Simulation summary

tetragonal V2Co2PtNi3 (space group I4mm) by DFT-HSE06 -> density of states within about 0.4 eV of the Fermi level 0.536 states/eV per atom, spin polarisation near the Fermi level -11.53 %, largest spin moment on one atom 2.180 μB
BaMo3Te3, (0001) slab, about 11 Å thick, with Ca for the outermost Ba by optB88-vdW -> work function 3.8 eV
tetragonal CaMg4Au2 (space group P42/mnm), (001) facet, 6.7 Å film by DFT-HSE06 -> theoretical band gap 0.0 eV
BaHBr2 (space group P2/m) by DFT-PBEsol -> shear modulus (Hill average) 10.50 GPa, Young's modulus (Hill average) 28.04 GPa, Poisson's ratio (Hill average) 0.335, longitudinal speed of sound in a polycrystal 3.075 km/s, transverse speed of sound in a polycrystal 1.532 km/s, elastic Debye temperature 169.2 K
tetragonal Na2LiTaS4 (space group P-42m), Va_{Li}⁰, 32-atom cell, from the pure elements by DFT (LDA) (remark: doubtful: it includes the strain energy of another functional's geometry) -> defect formation energy 3.9 eV
cubic AuZnGe (space group F-43m) by DFT-PBEsol -> density of states within about 0.4 eV of the Fermi level 0.275 states/eV per atom
monoclinic Al4TiO8 (space group C2/m), Pb_{Al} (4-fold site), 1 in 12 by DFT-r2SCAN -> lattice constant a 11.82 Å, lattice constant b 2.976 Å, lattice constant c 9.440 Å, mean distance from the doped site to its 4 nearest neighbours 2.137 Å, change in volume per atom 3.327 %
hexagonal MgCo6SbAs3 (space group P-6m2), Sb_{Co}⁰ (4-fold site), 33-atom cell by r2SCAN+rVV10 -> density of states within about 0.4 eV of the Fermi level 0.508 states/eV per atom, spin polarisation near the Fermi level -3.71 %, net spin moment of the cell 11.86 μB, largest spin moment on one atom 1.446 μB
K2AlH5 (space group P4/mmm) by DFT-r2SCAN -> lattice constant a 5.837 Å, lattice constant c 3.616 Å
Ga7N2P2As3 (space group P1), neutral P-on-N antisite (site 1 of 2), 28-atom cell, from the pure elements by SevenNet-0 (machine-learned potential) -> defect formation energy -0.8 eV
tetragonal BaPd4Bi2 (space group P42/mnm) by HSE12s -> density of states within about 0.4 eV of the Fermi level 0.419 states/eV per atom
orthorhombic V5Ir (space group Cmmm), (010) facet, 18.7 Å film by DFT (LDA) (remark: doubtful: it includes the strain energy of another functional's geometry) -> surface energy 3.7 J/m²
spinel copper thiochromite, Li_{Cu}, 1 in 4 by DFT-PBEsol -> substitution energy -1.0 eV
Heusler MnCo2Ge, Ag_{Mn}, 1 in 8 by DFT-PBEsol -> substitution energy 1.9 eV
rhombohedral Ba2Pt (space group R-3m), (11-20) facet, 6.8 Å film by TM (remark: doubtful: it includes the strain energy of another functional's geometry) -> surface energy 0.6 J/m²
tetragonal Sr5Ge3 (space group I4/mcm), La_{Sr} (4-fold site), 10% La by DFT-r2SCAN -> lattice constant a 8.117 Å, lattice constant c 15.82 Å, mean distance from the doped site to its 4 nearest neighbours 3.195 Å, change in volume per atom -0.958 %
orthorhombic La6Sc3PdIr11Sb9 (space group C222) by DFT-r2SCAN -> lattice constant a 6.180 Å, lattice constant b 18.73 Å, lattice constant c 11.24 Å
tetragonal BaMn2As2O (space group P4/mmm), Va_{As}⁰, 24-atom cell, from the pure elements by DFT-PBEsol -> defect formation energy 1.1 eV
tetragonal Hf2Zr2TiN5 (space group I4mm), (110) facet, 9.0 Å film by DFT-r2SCAN -> density of states within about 0.2 eV of the Fermi level 0.417 states/eV per atom
orthorhombic MgHgSeTe (space group Pmm2) by DFT-PBEsol -> lattice constant a 4.451 Å, lattice constant b 4.472 Å, lattice constant c 6.151 Å
hexagonal Zr3Ti2Pt3 (space group P63/mcm), Zr_{Pt}⁰, 32-atom cell by DFT-HSE06 -> density of states within about 0.4 eV of the Fermi level 0.634 states/eV per atom
orthorhombic MgInBr3 (space group Pnma), (010) facet, 5.9 Å film by DFT-HSE06 -> mean distance to the nearest neighbour 2.606 Å, distance between the film's outermost nuclei 6.724 Å, shortest distance between two atoms 2.409 Å
orthorhombic LaAgZn2 (space group Pnma) by PET-OMAD-S (machine-learned potential) -> lowest optical phonon at the zone centre (negative if imaginary) 50.51 cm⁻¹
cubic V3W5 (space group Im-3m), Ti_{W} (next to 6 V and 2 W), 1 in 20 by DFT-PBEsol -> substitution energy 0.2 eV
orthorhombic Zr2Nb2BiSb (space group Cmcm) by WC (remark: doubtful: it includes the strain energy of another functional's geometry) -> energy of formation -0.4 eV per atom
orthorhombic CdZn2STe2 (space group C222), Te_{Cd}⁰, 24-atom cell by DFT-PBEsol -> theoretical gap between filled and empty levels 0.000 eV
tetragonal MoFe4 (space group I4/mmm), (001) facet, 14.5 Å film by DFT-r2SCAN -> work function 3.8 eV
Sn12GeSiO16 (space group P3m1), neutral Sn vacancy (site 3 of 4), 30-atom cell, from the pure elements by DFT-r2SCAN -> defect formation energy 3.6 eV
tetragonal Sr5AgZn4 (space group P4/mmm), (101) facet, 11.2 Å film by DFT-HSE06 -> theoretical band gap 0.0 eV
hexagonal PdAu3 (space group P63/mmc), (0001) facet, 9.4 Å film by r2SCAN+SOC -> theoretical band gap 0.0 eV
tetragonal BaCuSn (space group P4/nmm), (100) facet, 7.0 Å film by DFT-r2SCAN (remark: doubtful) -> density of states within about 0.2 eV of the Fermi level 0.913 states/eV per atom
triclinic AlBr4 (space group P-1), Li_{i}⁰, 30-atom cell by PBE0-1/3 (remark: doubtful) -> theoretical widest gap near the Fermi level 3.391 eV